Computed values

DFT (r2SCAN) run on AcIrAsO (P4/nmm) finished: volume-normalized absorption cross section of a small nanosphere in water (400–700 nm) = 10 μm²/μm³, volume-normalized absorption cross section of a small nanosphere in water (700–1350 nm) = 7.4 μm²/μm³
r²SCAN+U run on Sr2UO4 (strontium uranium oxide) (Pbam) finished: m_e* (DOS) = 0.78 m_0, conduction band effective density of states N_c at 300 K = 1.7e+19 cm^-3, energy difference from the first conduction band to the next with the same spin = 0.35 eV, effective mass of holes = 13 m_0, density of states effective mass of holes = 11 m_0, N_V (300 K) = 9.2e+20 cm^-3